r2SCAN+rVV10 gives a Si atom (bonded to C and 3 Cl, and to Si of the surface) of intact adsorbed SiMeCl3 on clean NiSi(010) surface (indexed in Pnma with b as the shortest axis) (coverage 0.89 per nm²) (remark: the thin slab distorts; the surface is metastable, as it has a lower form; at best metastable, as a reacted form is lower) a bond length Si-C of 1.86 Å, a shortest bond length Si-Cl of 2.23 Å, a longest bond length Si-Cl of 2.41 Å, a bond length Si-Si (to the surface) of 2.39 Å and a height above the adsorbate-free surface's top heavy atom of 2.2 Å.
r2SCAN+rVV10 predicts that a Si atom (in C2H6Si; bonded to 2 C, and to 2 O of the surface) of the adsorbed product of the step O-H* + O-SiMe2(NMe2)* → (O)2SiMe2* + HNMe2 (earlier: SiMe2(NMe2)2 binds at O-H and loses NMe2 as HNMe2) on hydroxylated α-Al2O3(0001), with 15.3 bridging OH per nm² (coverage 0.73 per nm²) (remark: the product may have lower forms) has a bond length Si-C of 1.88 Å, a shortest bond length Si-O (to the surface) of 1.64 Å, a longest bond length Si-O (to the surface) of 1.66 Å and a height above the adsorbate-free surface's top heavy atom of 1.3 Å.
r2SCAN+rVV10 gives a Si atom (in C3H9Si; bonded to 3 C, and to O of the surface) of the adsorbed product of the step O-H* + SiMe3(NMe2) → O-SiMe3* + HNMe2 on O-terminated TiN(111) (1 ML of O on the sites of the next N layer, with H on one third of the O atoms) (coverage 1.08 per nm²) (remark: an idealized termination; the product may have lower forms) a bond length Si-C of 1.86 Å, a bond length Si-O (to the surface) of 1.72 Å and a height above the adsorbate-free surface's top heavy atom of 1.8 Å.
r2SCAN+rVV10 gives a Si atom (in C3H7Cl2Si; bonded to C and 2 Cl, and to O of the surface) of the adsorbed product of the step O-H* + Si(nPr)Cl3 → O-Si(nPr)Cl2* + HCl on (101) surface of α-cristobalite SiO$_2$ with a single-silanol density of 4.9 nm⁻² (coverage 0.61 per nm²) (remark: the product may have lower forms) a bond length Si-C of 1.84 Å, a shortest bond length Si-Cl of 2.05 Å, a longest bond length Si-Cl of 2.06 Å, a bond length Si-O (to the surface) of 1.62 Å and a height above the adsorbate-free surface's top heavy atom of 1.3 Å.
r2SCAN+rVV10 gives a surface Si atom (bonded to 3 C, and to O of the adsorbate; level with the adsorbate-free surface's top heavy atom) beside reacted H2O2 (split into OH (with H from the slab, on Si) and H2O (with no bond to the surface)) on (0001) face of SiC (4H polytype) in which every outermost silicon atom carries one hydrogen atom (coverage 1.02 per nm²) (remark: other products may be lower) a bond length Si-C of 1.88 Å and a bond length Si-O (to the adsorbate) of 1.62 Å.